First-principles data

Hf in place of Ti at the head-to-tail 90° domain wall on (101) in tetragonal PbTiO3, charge 0, defect at (0.5, 0.5, 0.5) of the non-polar parent's cell, one defect per 89 Å² of wall by r2SCAN+rVV10 → shortest bond length of Hf at its most favourable position at the domain wall 1.99 Å, Bader atomic charge of Hf in the minimum-energy configuration at the domain wall 2.68 e, shortest Hf bond length in the preferred domain 1.95 Å, Bader charge on Hf in the energetically favored domain 2.66 e